Relaxed structures from a DFT study of these cases, among others:
- a bilayer of GaSe-type GaInS2 (S-Ga-In-S from the bottom) on SnSe2 in AbC AccA stacking; sites lettered from the bottom, anions in capitals, strained to a common lattice
- a bilayer of GaSe-type GaInS2 (S-Ga-In-S from the bottom) on SnSe2 in AbC BaaB stacking; sites lettered from the bottom, anions in capitals, strained to a common lattice
- a bilayer of GaSe-type GaInS2 (S-Ga-In-S from the bottom) on SnSe2 midway between AbC AccA and AbC BaaB stacking; sites lettered from the bottom, anions in capitals, strained to a common lattice
- a bilayer of GaSe-type GaInS2 (S-Ga-In-S from the bottom) on SnSe2 in AbC CbbC stacking; sites lettered from the bottom, anions in capitals, strained to a common lattice
- a bilayer of GaSe-type GaInS2 (S-Ga-In-S from the bottom) on SnSe2 sliding from AbC AccA to AbC BaaB stacking; sites lettered from the bottom, anions in capitals, strained to a common lattice
- a bilayer of GaSe-type GaInS2 (S-Ga-In-S from the bottom) on SnSe2 with its upper layer shifted 1/6 of the cell's long diagonal from AbC CbbC stacking; sites lettered from the bottom, anions in capitals, strained to a common lattice
- a bilayer of GaSe-type GaInS2 (S-Ga-In-S from the bottom) on SnSe2 with its upper layer shifted 5/12 of the cell's long diagonal from AbC CbbC stacking; sites lettered from the bottom, anions in capitals, strained to a common lattice
- a bilayer of GaSe-type GaInS2 (S-Ga-In-S from the bottom) on SnSe2 with its upper layer shifted 7/12 of the cell's long diagonal from AbC CbbC stacking; sites lettered from the bottom, anions in capitals, strained to a common lattice

They can include metastable forms, forms that only their symmetry keeps from distorting, and reference structures, such as a clean host or a free molecule. Many lattices were held, and may come from another functional.

A free-standing sheet (2 Se and 1 Sn atoms), relaxed in r2SCAN+rVV10:
3
Lattice="3.2554 -1.8795 0 3.2554 1.8795 0 0 0 18" pbc="T T F"
Se 0 0 7.402
Sn 2.17 0 9
Se 4.341 0 10.598

A free-standing sheet (1 Ga, 1 In and 2 S atoms), relaxed in r2SCAN+rVV10:
4
Lattice="3.2554 -1.8795 0 3.2554 1.8795 0 0 0 19" pbc="T T F"
S 0 0 7.07
Ga 2.17 0 8.071
In 2.17 0 10.692
S 0 0 11.927

A free-standing sheet (1 Ga, 1 In, 2 S, 2 Se and 1 Sn atoms), relaxed in r2SCAN+rVV10:
7
Lattice="3.2554 -1.8795 0 3.2554 1.8795 0 0 0 26" pbc="T T F"
Se 0 0 7.044
Sn 2.17 0 8.643
Se 4.341 0 10.243
S 4.341 0 14.073
Ga 2.17 0 15.073
In 2.17 0 17.693
S 4.341 0 18.928

A free-standing sheet (1 Ga, 1 In, 2 S, 2 Se and 1 Sn atoms), relaxed in r2SCAN+rVV10 with the layers' lateral shift held:
7
Lattice="3.2554 -1.8795 0 3.2554 1.8795 0 0 0 26" pbc="T T F"
Se 0.007 0 7.197
Sn 2.174 0 8.795
Se 4.33 0 10.396
S 5.442 0 13.938
Ga 3.268 0 14.937
In 3.241 0 17.558
S 5.412 0 18.793

A free-standing sheet (1 Ga, 1 In, 2 S, 2 Se and 1 Sn atoms), relaxed in r2SCAN+rVV10:
7
Lattice="3.2554 -1.8795 0 3.2554 1.8795 0 0 0 26" pbc="T T F"
Se 0 0 7.361
Sn 2.17 0 8.959
Se 4.341 0 10.557
S 0 0 13.746
Ga 4.341 0 14.746
In 4.341 0 17.367
S 0 0 18.602

A free-standing sheet (1 Ga, 1 In, 2 S, 2 Se and 1 Sn atoms), relaxed in r2SCAN+rVV10 with the layers' lateral shift held:
7
Lattice="3.2554 -1.8795 0 3.2554 1.8795 0 0 0 26" pbc="T T F"
Se 6.506 0 7.339
Sn 2.167 0 8.937
Se 4.349 0 10.536
S 0.534 0 13.781
Ga 4.875 0 14.781
In 4.891 0 17.401
S 0.55 0 18.637

A free-standing sheet (1 Ga, 1 In, 2 S, 2 Se and 1 Sn atoms), relaxed in r2SCAN+rVV10 with the layers' lateral shift held:
7
Lattice="3.2554 -1.8795 0 3.2554 1.8795 0 0 0 26" pbc="T T F"
Se 6.507 0 7.317
Sn 2.168 0 8.915
Se 4.347 0 10.514
S 1.083 0 13.804
Ga 5.422 0 14.803
In 5.429 0 17.424
S 1.088 0 18.659

A free-standing sheet (1 Ga, 1 In, 2 S, 2 Se and 1 Sn atoms), relaxed in r2SCAN+rVV10 with the layers' lateral shift held:
7
Lattice="3.2554 -1.8795 0 3.2554 1.8795 0 0 0 26" pbc="T T F"
Se 0 0 7.345
Sn 2.17 0 8.943
Se 4.341 0 10.541
S 1.634 0 13.777
Ga 5.97 0 14.776
In 5.964 0 17.397
S 1.624 0 18.632

A free-standing sheet (1 Ga, 1 In, 2 S, 2 Se and 1 Sn atoms), relaxed in r2SCAN+rVV10:
7
Lattice="3.2554 -1.8795 0 3.2554 1.8795 0 0 0 26" pbc="T T F"
Se 0 0 7.378
Sn 2.17 0 8.975
Se 4.341 0 10.573
S 2.17 0 13.735
Ga 0 0 14.734
In 0 0 17.355
S 2.17 0 18.59

A free-standing sheet (1 Ga, 1 In, 2 S, 2 Se and 1 Sn atoms), relaxed in r2SCAN+rVV10 with the layers' lateral shift held:
7
Lattice="3.2554 -1.8795 0 3.2554 1.8795 0 0 0 26" pbc="T T F"
Se 6.506 0 7.193
Sn 2.168 0 8.792
Se 4.348 0 10.392
S 3.237 0 13.941
Ga 1.071 0 14.94
In 1.101 0 17.56
S 3.272 0 18.796

A free-standing sheet (1 Ga, 1 In and 2 S atoms), relaxed in rev-vdW-DF2:
4
Lattice="3.2762 -1.8915 0 3.2762 1.8915 0 0 0 19" pbc="T T F"
S 0 0 7.046
Ga 2.184 0 8.065
In 2.184 0 10.7
S 0 0 11.951

A free-standing sheet (1 Ga, 1 In, 2 S, 2 Se and 1 Sn atoms), relaxed in rev-vdW-DF2:
7
Lattice="3.2762 -1.8915 0 3.2762 1.8915 0 0 0 26" pbc="T T F"
Se 0 0 7.052
Sn 2.184 0 8.674
Se 4.368 0 10.301
S 4.368 0 14.03
Ga 2.184 0 15.048
In 2.184 0 17.684
S 4.368 0 18.934

A free-standing sheet (1 Ga, 1 In, 2 S, 2 Se and 1 Sn atoms), relaxed in rev-vdW-DF2 with the layers' lateral shift held:
7
Lattice="3.2762 -1.8915 0 3.2762 1.8915 0 0 0 26" pbc="T T F"
Se 0.009 0 7.196
Sn 2.189 0 8.818
Se 4.354 0 10.443
S 5.478 0 13.901
Ga 3.29 0 14.92
In 3.26 0 17.556
S 5.444 0 18.807

A free-standing sheet (1 Ga, 1 In, 2 S, 2 Se and 1 Sn atoms), relaxed in rev-vdW-DF2:
7
Lattice="3.2762 -1.8915 0 3.2762 1.8915 0 0 0 26" pbc="T T F"
Se 0 0 7.359
Sn 2.184 0 8.98
Se 4.368 0 10.602
S 0 0 13.708
Ga 4.368 0 14.729
In 4.368 0 17.366
S 0 0 18.616

A free-standing sheet (1 Ga, 1 In, 2 S, 2 Se and 1 Sn atoms), relaxed in rev-vdW-DF2 with the layers' lateral shift held:
7
Lattice="3.2762 -1.8915 0 3.2762 1.8915 0 0 0 26" pbc="T T F"
Se 6.546 0 7.339
Sn 2.18 0 8.96
Se 4.379 0 10.583
S 0.539 0 13.742
Ga 4.907 0 14.762
In 4.922 0 17.399
S 0.553 0 18.65

A free-standing sheet (1 Ga, 1 In, 2 S, 2 Se and 1 Sn atoms), relaxed in rev-vdW-DF2 with the layers' lateral shift held:
7
Lattice="3.2762 -1.8915 0 3.2762 1.8915 0 0 0 26" pbc="T T F"
Se 6.547 0 7.323
Sn 2.181 0 8.944
Se 4.377 0 10.568
S 1.09 0 13.76
Ga 5.456 0 14.78
In 5.463 0 17.417
S 1.095 0 18.668

A free-standing sheet (1 Ga, 1 In, 2 S, 2 Se and 1 Sn atoms), relaxed in rev-vdW-DF2 with the layers' lateral shift held:
7
Lattice="3.2762 -1.8915 0 3.2762 1.8915 0 0 0 26" pbc="T T F"
Se 6.551 0 7.35
Sn 2.184 0 8.971
Se 4.369 0 10.594
S 1.645 0 13.734
Ga 6.009 0 14.754
In 6.002 0 17.391
S 1.633 0 18.641

A free-standing sheet (1 Ga, 1 In, 2 S, 2 Se and 1 Sn atoms), relaxed in rev-vdW-DF2:
7
Lattice="3.2762 -1.8915 0 3.2762 1.8915 0 0 0 26" pbc="T T F"
Se 0 0 7.388
Sn 2.184 0 9.009
Se 4.368 0 10.632
S 2.184 0 13.687
Ga 0 0 14.706
In 0 0 17.344
S 2.184 0 18.594

A free-standing sheet (1 Ga, 1 In, 2 S, 2 Se and 1 Sn atoms), relaxed in rev-vdW-DF2 with the layers' lateral shift held:
7
Lattice="3.2762 -1.8915 0 3.2762 1.8915 0 0 0 26" pbc="T T F"
Se 6.547 0 7.191
Sn 2.181 0 8.813
Se 4.377 0 10.438
S 3.26 0 13.905
Ga 1.081 0 14.923
In 1.106 0 17.559
S 3.29 0 18.81

A free-standing sheet (1 Ga, 1 In and 2 S atoms), relaxed in optB86b-vdW:
4
Lattice="3.2683 -1.887 0 3.2683 1.887 0 0 0 19" pbc="T T F"
S 0 0 7.045
Ga 2.179 0 8.066
In 2.179 0 10.697
S 0 0 11.951

A free-standing sheet (1 Ga, 1 In, 2 S, 2 Se and 1 Sn atoms), relaxed in optB86b-vdW:
7
Lattice="3.2683 -1.887 0 3.2683 1.887 0 0 0 26" pbc="T T F"
Se 0 0 7.054
Sn 2.179 0 8.677
Se 4.358 0 10.304
S 4.358 0 14.027
Ga 2.179 0 15.048
In 2.179 0 17.679
S 4.358 0 18.933

A free-standing sheet (1 Ga, 1 In, 2 S, 2 Se and 1 Sn atoms), relaxed in optB86b-vdW with the layers' lateral shift held:
7
Lattice="3.2683 -1.887 0 3.2683 1.887 0 0 0 26" pbc="T T F"
Se 0.009 0 7.195
Sn 2.184 0 8.818
Se 4.344 0 10.444
S 5.466 0 13.9
Ga 3.283 0 14.921
In 3.251 0 17.552
S 5.43 0 18.807

A free-standing sheet (1 Ga, 1 In, 2 S, 2 Se and 1 Sn atoms), relaxed in optB86b-vdW:
7
Lattice="3.2683 -1.887 0 3.2683 1.887 0 0 0 26" pbc="T T F"
Se 0 0 7.354
Sn 2.179 0 8.977
Se 4.358 0 10.599
S 0 0 13.71
Ga 4.358 0 14.734
In 4.358 0 17.365
S 0 0 18.62

A free-standing sheet (1 Ga, 1 In, 2 S, 2 Se and 1 Sn atoms), relaxed in optB86b-vdW with the layers' lateral shift held:
7
Lattice="3.2683 -1.887 0 3.2683 1.887 0 0 0 26" pbc="T T F"
Se 6.53 0 7.337
Sn 2.175 0 8.959
Se 4.368 0 10.583
S 0.537 0 13.742
Ga 4.895 0 14.765
In 4.91 0 17.397
S 0.552 0 18.652

A free-standing sheet (1 Ga, 1 In, 2 S, 2 Se and 1 Sn atoms), relaxed in optB86b-vdW with the layers' lateral shift held:
7
Lattice="3.2683 -1.887 0 3.2683 1.887 0 0 0 26" pbc="T T F"
Se 6.531 0 7.319
Sn 2.176 0 8.942
Se 4.366 0 10.566
S 1.088 0 13.762
Ga 5.443 0 14.784
In 5.45 0 17.416
S 1.092 0 18.671

A free-standing sheet (1 Ga, 1 In, 2 S, 2 Se and 1 Sn atoms), relaxed in optB86b-vdW with the layers' lateral shift held:
7
Lattice="3.2683 -1.887 0 3.2683 1.887 0 0 0 26" pbc="T T F"
Se 6.536 0 7.346
Sn 2.179 0 8.968
Se 4.359 0 10.592
S 1.641 0 13.736
Ga 5.995 0 14.758
In 5.987 0 17.39
S 1.629 0 18.645

A free-standing sheet (1 Ga, 1 In, 2 S, 2 Se and 1 Sn atoms), relaxed in optB86b-vdW:
7
Lattice="3.2683 -1.887 0 3.2683 1.887 0 0 0 26" pbc="T T F"
Se 0 0 7.383
Sn 2.179 0 9.005
Se 4.358 0 10.628
S 2.179 0 13.69
Ga 0 0 14.712
In 0 0 17.344
S 2.179 0 18.599

A free-standing sheet (1 Ga, 1 In, 2 S, 2 Se and 1 Sn atoms), relaxed in optB86b-vdW with the layers' lateral shift held:
7
Lattice="3.2683 -1.887 0 3.2683 1.887 0 0 0 26" pbc="T T F"
Se 6.531 0 7.19
Sn 2.175 0 8.813
Se 4.367 0 10.439
S 3.251 0 13.904
Ga 1.077 0 14.925
In 1.104 0 17.556
S 3.283 0 18.811

A free-standing sheet (2 Se and 1 Sn atoms), relaxed in LDA:
3
Lattice="3.2147 -1.856 0 3.2147 1.856 0 0 0 18" pbc="T T F"
Se 0 0 7.398
Sn 2.143 0 9
Se 4.286 0 10.602

A free-standing sheet (1 Ga, 1 In and 2 S atoms), relaxed in LDA:
4
Lattice="3.2147 -1.856 0 3.2147 1.856 0 0 0 19" pbc="T T F"
S 0 0 7.085
Ga 2.143 0 8.089
In 2.143 0 10.672
S 0 0 11.912

A free-standing sheet (1 Ga, 1 In, 2 S, 2 Se and 1 Sn atoms), relaxed in LDA:
7
Lattice="3.2147 -1.856 0 3.2147 1.856 0 0 0 26" pbc="T T F"
Se 0 0 7.146
Sn 2.143 0 8.749
Se 4.286 0 10.356
S 4.286 0 14.022
Ga 2.143 0 15.027
In 2.143 0 17.61
S 4.286 0 18.85

A free-standing sheet (1 Ga, 1 In, 2 S, 2 Se and 1 Sn atoms), relaxed in LDA with the layers' lateral shift held:
7
Lattice="3.2147 -1.856 0 3.2147 1.856 0 0 0 26" pbc="T T F"
Se 0.007 0 7.297
Sn 2.147 0 8.9
Se 4.276 0 10.507
S 5.37 0 13.888
Ga 3.225 0 14.893
In 3.204 0 17.477
S 5.347 0 18.716

A free-standing sheet (1 Ga, 1 In, 2 S, 2 Se and 1 Sn atoms), relaxed in LDA:
7
Lattice="3.2147 -1.856 0 3.2147 1.856 0 0 0 26" pbc="T T F"
Se 0 0 7.489
Sn 2.143 0 9.091
Se 4.286 0 10.696
S 0 0 13.676
Ga 4.286 0 14.684
In 4.286 0 17.269
S 0 0 18.508

A free-standing sheet (1 Ga, 1 In, 2 S, 2 Se and 1 Sn atoms), relaxed in LDA with the layers' lateral shift held:
7
Lattice="3.2147 -1.856 0 3.2147 1.856 0 0 0 26" pbc="T T F"
Se 6.422 0 7.469
Sn 2.139 0 9.071
Se 4.297 0 10.676
S 0.529 0 13.71
Ga 4.815 0 14.717
In 4.829 0 17.301
S 0.543 0 18.541

A free-standing sheet (1 Ga, 1 In, 2 S, 2 Se and 1 Sn atoms), relaxed in LDA with the layers' lateral shift held:
7
Lattice="3.2147 -1.856 0 3.2147 1.856 0 0 0 26" pbc="T T F"
Se 6.423 0 7.445
Sn 2.14 0 9.047
Se 4.295 0 10.653
S 1.069 0 13.734
Ga 5.353 0 14.74
In 5.361 0 17.324
S 1.075 0 18.564

A free-standing sheet (1 Ga, 1 In, 2 S, 2 Se and 1 Sn atoms), relaxed in LDA with the layers' lateral shift held:
7
Lattice="3.2147 -1.856 0 3.2147 1.856 0 0 0 26" pbc="T T F"
Se 6.427 0 7.482
Sn 2.143 0 9.084
Se 4.289 0 10.69
S 1.613 0 13.7
Ga 5.895 0 14.706
In 5.89 0 17.291
S 1.604 0 18.53

A free-standing sheet (1 Ga, 1 In, 2 S, 2 Se and 1 Sn atoms), relaxed in LDA:
7
Lattice="3.2147 -1.856 0 3.2147 1.856 0 0 0 26" pbc="T T F"
Se 0 0 7.528
Sn 2.143 0 9.129
Se 4.286 0 10.735
S 2.143 0 13.647
Ga 0 0 14.654
In 0 0 17.239
S 2.143 0 18.479

A free-standing sheet (1 Ga, 1 In, 2 S, 2 Se and 1 Sn atoms), relaxed in LDA with the layers' lateral shift held:
7
Lattice="3.2147 -1.856 0 3.2147 1.856 0 0 0 26" pbc="T T F"
Se 6.426 0 7.289
Sn 2.141 0 8.892
Se 4.292 0 10.499
S 3.205 0 13.894
Ga 1.065 0 14.9
In 1.08 0 17.483
S 3.223 0 18.723

A free-standing sheet (1 Ga, 1 In, 2 S, 2 Se and 1 Sn atoms), relaxed in r2SCAN+rVV10 with the layers' lateral shift held:
7
Lattice="3.2554 -1.8795 0 3.2554 1.8795 0 0 0 26" pbc="T T F"
Se 3.252 1.873 7.266
Sn 2.169 -0.004 8.864
Se 4.345 0.01 10.464
S 1.087 0.453 13.863
Ga 5.427 0.458 14.862
In 5.424 0.484 17.482
S 1.084 0.484 18.718
